Calculated properties

crystal  space group  case  functional  remark  net spin moment [μ_B/atom]  measured
TaFe$_2$Pt  #119  -  TASK  -  1.06  -
HfVS$_2$Se$_2$  #8  isolated sheet, 2-layer  HSEsol  -  0.19  -
BaSrLa2CoTe2O12  R3  -  B3PW91  -  0.16  -
RhCo$_2$Ni (11-20)  #156  t$_{film}$ = 5.1 Å  DFT-HSE06  -  1.49  -
RuRhPt$_2$Co$_2$Al$_6$  #107  -  LAK  -  0.10  -
RhCo$_3$ (0001)  #194  t$_{film}$ = 4.1 Å  DFT-HSE06  doubtful: the cells may be in different spin or electronic states, so their differences needn't come from the stated change  1.81  -
Mn$_2$CoZn  #99  -  DFT-HSE06  -  2.10  -
GdNi$_4$As$_2$  #136  -  DFT-r2SCAN  -  1.07  -
HfFe$_5$  #216  -  PBEsol+SOC  -  1.78  -
InMnI$_3$  #12  -  optB88-vdW  not the ground state  1.00  -
TiGaO$_3$  #161  -  DFT-PBEsol  -  0.20  -
La$_2$FeCoO$_6$  #148  -  DFT-HSE06  -  0.50  -
YbFe$_2$ (10-10)  #194  t$_{film}$ = 8.6 Å  DFT-PBEsol  doubtful  1.37  -
CuSiO3  Pmma  -  SOGGA  not the ground state  0.20  -
FeCo$_4$  #166  -  optB88-vdW  -  1.87  Fe0.2Co0.8 (alloy): saturation moment per atom 1.95 μB
SrCrNiP2  I-4m2  (100) surface, 3.8 Å film  DFT-HSE06  -  0.65  -
Mn2Fe3Co2  C2/m  (110) surface, 7.6 Å film  DFT-HSE06  -  3.03  -
HNiOCl  R3m  (010) surface, 8.1 Å film  DFT-HSE06  -  0.50  -
Mn$_2$ZrWO$_8$ (100)  #65  t$_{film}$ = 9.7 Å  r2SCAN+rVV10  not the ground state  0.67  -
Co2V2O7  C2/m  (010) surface, 4.2 Å film  DFT-HSE06  -  0.55  -
TiCo$_2$Se$_3$  #11  isolated sheet, 1L  r2SCAN+rVV10  -  0.64  -
Fe$_2$Pt$_2$Ni$_5$  -  (100)-oriented film, roughly 12 angstroms thick, using the ordered phase's crystallographic axes, outermost nickel atoms replaced by palladium  HISS  -  1.08  -
Ir$_2$MnTe$_6$ (010)  #12  t$_{film}$ = 5.9 Å  HSEsol  -  0.38  -
hexagonal Gd$_2$O$_2$S  #164  -  HISS  -  2.80  -